an N vacancy with added 2 H near the interface of Si3N4 on Si(001), 3.7 Å into the amorphous Si3N4 from interface 1 / HSE (remark: one site in one model; the passivant doesn't stay bonded at the defect; the defect moves or rebonds away from this site; this method missed its lab check) / transition level above valence band of Si (+1/-1): 0.83 eV
P on Si's site with added H near the interface of SiO2 on Si(001), 2.7 Å into the Si from interface 1 / HISS (remark: one site in one model; one charge is only metastable; includes a wider rearrangement of the stack; its depth differs with its charge; the same calculation in HSE06 missed its lab check) / transition level above valence band of Si (+2/0): -0.52 eV / transition level above valence band of Si (+1/0): -1.47 eV
near-interface V_Si in the HfO2/SiO2/Si(110) gate stack, 0.8 Å into the Si from interface 1, the upper (110) face of Si against SiO2, at a site bonded to 1 O + 3 Si / r²SCAN (remark: one site in one model; one charge is only metastable; includes a wider rearrangement of the stack; the same calculation in HSE06 missed its lab check) / transition level above valence band of Si (+2/+1): -0.28 eV / transition level above valence band of Si (+2/0): -0.44 eV / transition level above valence band of Si (+1/0): -0.59 eV
a Si dangling bond (backed by two N and one O) with added O near the interface of Si4O5N2 on Si(001), 4.1 Å into the amorphous Si4O5N2 from interface 1 / TASK (remark: one site in one model; one charge is only metastable; a lower structure may be missing; the passivant also bonds to other atoms; its rebonding leaves an atom further out short of a bond; the same calculation in HSE06 missed its lab check) / transition level above valence band of Si (+1/0): -0.09 eV
an O vacancy with added 2 H near the interface of HfO2 on Si(001), 2.7 Å into the amorphous HfO2 from interface 1, the upper (001) face of Si against HfO2 / HISS (remark: one site in one model; one charge is only metastable; the same calculation in HSE06 missed its lab check) / transition level above valence band of Si (+2/+1): 2.48 eV / transition level above valence band of Si (+1/0): -0.15 eV